DFT results

Within r2SCAN+rVV10, PdGeS<sub>2</sub>Se (C2/m, no. 12) is found to have an avg. distance from Se to its 3 NNs of 2.419 angstrom. The (100) surface of BaBi<sub>5</sub> (Immm, no. 71) (film 10.1 angstroms in thickness) was studied in SevenNet-0 (machine-learned potential), where its surface energy σ equals 0.11 J m⁻². Within HISS+SOC, a Nb-on-Mo substitution (NbMo) (site 1 of 3) in TiMo<sub>3</sub>Al<sub>12</sub> (Cm, no. 8) (site fraction 1/6) (remark: doubtful: the average over energy may be far from the value at the Fermi level itself, and can even change the other way) is found to have a N(E) within ~0.4 eV of E<sub>F</sub> of 0.257 states/eV per atom. Within BEEF-vdW, a Pb-on-Mg substitution (PbMg) in ringwoodite (dimagnesium silicate) (site fraction 1/8) (remark: doubtful: it includes the strain energy of another functional's geometry) is found to have a substitutional energy of 6.66 eV. A (10-10)-oriented film of CaSn<sub>2</sub> (thickness ≈ 12 Å) was studied in TASK (remark: doubtful), where its work function φ equals 4.26 eV. Within r²SCAN, SrZnO<sub>2</sub> (strontium zincate) (P3<sub>1</sub>21, no. 152) is found to have a direction-averaged hole mass m<sub>h</sub> (harmonic mean) of 2.451 m_0, a G<sub>VRH</sub> of 32.86 GPa, an aggregate Young's modulus Y (VRH) of 89.08 GPa, a C<sub>11</sub> of 152.4 GPa, a C<sub>12</sub> of 94.12 GPa and a C<sub>13</sub> of 74.49 GPa. A neutral vacant O site (VO) (site 1 of 2) in WPO<sub>4</sub>F (C2/c, no. 15) (28-atom host supercell, chemical potentials taken from the elemental phases) was studied in r2SCAN+rVV10, where its defect formation energy equals 3.29 eV. A (110)-oriented film of Fe<sub>3</sub>PtNi<sub>2</sub> (thickness t ≈ 7 Å (ordered-cell indices), Mn substitution at the outermost Fe sites) was studied in r²SCAN, where its N(E) within ~0.2 eV of E<sub>F</sub> equals 0.663 states/eV per atom, its spin polarization near the Fermi level equals -49.27 % and its highest spin moment of any atom equals 4.169 Bohr magnetons.